Computed values

Cd2SiO4 (space group I-42d, tetragonal) / HSE (remark: doubtful: it includes the strain energy of another functional's geometry) / E_f -1.9 eV per atom
PtAg5 (space group P-6m2, hexagonal) / PET-MAD-S 1.6 (machine-learned potential) / E_f 0.0 eV per atom
PbGe5Si2 (space group Pmm2, orthorhombic) / HSE / E_f 0.1 eV per atom
InGa4N4Sb (space group R3m, rhombohedral) / PET-OMAD-S (machine-learned potential) / E_f -0.4 eV per atom
ScNi4Ga (space group F-43m, cubic) / GGA-PBEsol / E_f -0.5 eV per atom
Hf2InN (space group R-3m, rhombohedral) / r²SCAN / E_f -1.1 eV per atom
CaBa3 (space group Fm-3m) / PET-OMAD-S (machine-learned potential) / E_f 0.0 eV per atom
V7Ru (space group Im-3m, cubic) / MACE-MPA-0 (machine-learned potential) / E_f -0.2 eV per atom